With HSE, we obtain for Sc_{Mg}–Al_{Mg} in rock salt magnesium monoxide (charge +1, spin 1/2, about C2v symmetry, nucleus: O with 6 Mg at 2.08 to 2.13 Å, 3.62 Å from the atom with the most spin, mean of 4 alike) a smallest-magnitude principal value of the ¹⁷O hyperfine tensor of -6.79 MHz, an oxygen-17 hyperfine interaction tensor eigenvalue with the middle absolute value of -6.86 MHz, a largest-magnitude principal value of the ¹⁷O hyperfine tensor of -8.04 MHz and a core-polarization contribution to the ¹⁷O isotropic hyperfine coupling constant of 0.01 MHz.
With HSE, we obtain for O_{N}–Li_{Ga} in α-gallium mononitride (charge +1, spin 1, about C1 symmetry, nucleus: O with 1 Li at 1.91 Å and 3 Ga at 1.95 to 1.98 Å, part of the defect, 3.45 Å from the atom with the most spin) a smallest-magnitude principal value of the ¹⁷O hyperfine tensor of 0.08 MHz, an oxygen-17 hyperfine interaction tensor eigenvalue with the middle absolute value of 0.62 MHz, a largest-magnitude principal value of the ¹⁷O hyperfine tensor of -0.97 MHz and a core-polarization contribution to the ¹⁷O isotropic hyperfine coupling constant of 0.49 MHz.
Calculations on O_{i}–Ge_{La} in hexagonal lanthanum sesquioxide in P-3m1 (charge +2, spin 1/2, about C1 symmetry, nucleus: O with 1 O at 1.32 Å and 3 La at 2.58 to 3.27 Å, part of the defect and with the most spin) with HSE yield a smallest-magnitude principal value of the ¹⁷O hyperfine tensor of 49.9 MHz, an oxygen-17 hyperfine interaction tensor eigenvalue with the middle absolute value of 52.5 MHz, a largest-magnitude principal value of the ¹⁷O hyperfine tensor of -235 MHz and a core-polarization contribution to the ¹⁷O isotropic hyperfine coupling constant of 79.2 MHz.
Calculations on the point defect Os_{Zn} in wurtzite zinc monoxide (charge +3, spin 1/2, about Cs symmetry, nucleus: O with 3 Zn at 1.97 to 2.00 Å and 1 Os at 2.07 Å, 2.07 Å from the atom with the most spin) with HSE yield a smallest-magnitude principal value of the ¹⁷O hyperfine tensor of -2.75 MHz, an oxygen-17 hyperfine interaction tensor eigenvalue with the middle absolute value of 4.05 MHz, a largest-magnitude principal value of the ¹⁷O hyperfine tensor of 6.24 MHz and a core-polarization contribution to the ¹⁷O isotropic hyperfine coupling constant of 0.27 MHz.
Calculations on the point defect Rh_{Ti} in rutile titanium(IV) oxide (charge +2, spin 3/2, about C2 symmetry, nucleus: O with 3 Ti at 1.94 to 1.99 Å, 3.44 Å from the atom with the most spin, mean of 2 alike) with HSE (remark: the ground state is unsure) yield a smallest-magnitude principal value of the ¹⁷O hyperfine tensor of -0.06 MHz, an oxygen-17 hyperfine interaction tensor eigenvalue with the middle absolute value of 0.60 MHz, a largest-magnitude principal value of the ¹⁷O hyperfine tensor of -5.18 MHz and a core-polarization contribution to the ¹⁷O isotropic hyperfine coupling constant of 1.69 MHz.
Calculations on Sr on Hf's site next to Sr on Hf's site in HfO2 in Pca21 (charge -1, spin 1/2, about C1 symmetry, nucleus: O with 1 O at 1.46 Å, 2 Hf at 2.08 to 2.56 Å and 2 Sr at 2.38 to 2.51 Å, part of the defect, 3.41 Å from the atom with the most spin) with HSE (remark: the electron may be partly the host's own) yield a smallest-magnitude principal value of the ¹⁷O hyperfine tensor of -0.25 MHz, an oxygen-17 hyperfine interaction tensor eigenvalue with the middle absolute value of 0.27 MHz, a largest-magnitude principal value of the ¹⁷O hyperfine tensor of 0.35 MHz and a core-polarization contribution to the ¹⁷O isotropic hyperfine coupling constant of 0.00 MHz.
With HSE, we obtain for N_{O}–Al_{Zr} in hafnium zirconate in Pc (polar orthorhombic phase, Hf and Zr in alternate (001) planes, charge +3, spin 1/2, on the O site with 1 Hf and 2 Zr at a mean 2.11 Å, about C1 symmetry, nucleus: O with 1 N at 1.35 Å and 2 Hf at 2.22 to 2.30 Å, 1.35 Å from the atom with the most spin) a smallest-magnitude principal value of the ¹⁷O hyperfine tensor of 8.80 MHz, an oxygen-17 hyperfine interaction tensor eigenvalue with the middle absolute value of 10.7 MHz, a largest-magnitude principal value of the ¹⁷O hyperfine tensor of -57.3 MHz and a core-polarization contribution to the ¹⁷O isotropic hyperfine coupling constant of 16.1 MHz.
Calculations on the point defect Ru_{i} in alpha-aluminum(III) oxide (charge -1, spin 1/2, about C1 symmetry, nucleus: O with 4 Al at 1.88 to 2.11 Å and 1 Ru at 2.52 Å, 2.52 Å from the atom with the most spin) with HSE (remark: this charge is never the stable one) yield a smallest-magnitude principal value of the ¹⁷O hyperfine tensor of -27.7 MHz, an oxygen-17 hyperfine interaction tensor eigenvalue with the middle absolute value of -28.0 MHz, a largest-magnitude principal value of the ¹⁷O hyperfine tensor of -39.3 MHz and a core-polarization contribution to the ¹⁷O isotropic hyperfine coupling constant of 2.39 MHz.
Calculations on Al on Si's site next to N on O's site in ZrSiO4 in I41/amd (charge +3, spin 1/2, about C1 symmetry, nucleus: O with 1 Si at 1.63 Å and 2 Zr at 2.12 to 2.34 Å, 2.86 Å from the atom with the most spin) with HSE yield a smallest-magnitude principal value of the ¹⁷O hyperfine tensor of -2.06 MHz, an oxygen-17 hyperfine interaction tensor eigenvalue with the middle absolute value of -2.09 MHz, a largest-magnitude principal value of the ¹⁷O hyperfine tensor of -7.54 MHz and a core-polarization contribution to the ¹⁷O isotropic hyperfine coupling constant of 1.19 MHz.
Calculations on the point defect Tc_{Ge} in rutile germanium(IV) oxide in P4_2/mnm (charge -1, spin 1, about D2h symmetry, nucleus: O with 2 Ge at 1.84 Å and 1 Tc at 2.00 Å, 2.0 Å from the atom with the most spin, mean of 2 alike) with HSE yield a smallest-magnitude principal value of the ¹⁷O hyperfine tensor of -1.26 MHz, an oxygen-17 hyperfine interaction tensor eigenvalue with the middle absolute value of 6.41 MHz, a largest-magnitude principal value of the ¹⁷O hyperfine tensor of 7.72 MHz and a core-polarization contribution to the ¹⁷O isotropic hyperfine coupling constant of 2.07 MHz.
Calculations on Na_{i}–N_{O} in alpha-quartz silicon(IV) oxide (charge +1, spin 1/2, about C1 symmetry, nucleus: O with 2 Si at 1.60 to 1.62 Å, 2.68 Å from the atom with the most spin) with HSE yield a smallest-magnitude principal value of the ¹⁷O hyperfine tensor of 4.65 MHz, an oxygen-17 hyperfine interaction tensor eigenvalue with the middle absolute value of 4.66 MHz, a largest-magnitude principal value of the ¹⁷O hyperfine tensor of -16.4 MHz and a core-polarization contribution to the ¹⁷O isotropic hyperfine coupling constant of 5.62 MHz.
With HSE, we obtain for O_{i}–Hf_{In} in bixbyite diindium trioxide (charge 0, spin 1/2, on the In site with 6 O at a mean 2.19 Å, about C1 symmetry, nucleus: O with 1 Hf at 2.01 Å, 1 O at 2.09 Å and 1 In at 2.10 Å, part of the defect and with the most spin) (remark: this charge is never the stable one) a smallest-magnitude principal value of the ¹⁷O hyperfine tensor of 44.3 MHz, an oxygen-17 hyperfine interaction tensor eigenvalue with the middle absolute value of 44.8 MHz, a largest-magnitude principal value of the ¹⁷O hyperfine tensor of -233 MHz and a core-polarization contribution to the ¹⁷O isotropic hyperfine coupling constant of 80.4 MHz.